First-principles data

With r2SCAN meta-GGA, we obtain for the (100) surface of Fe1 Pd6 Zn5 (space group C2/m) (d_slab = 13.0 Å) an electron work function of 4.71 eV.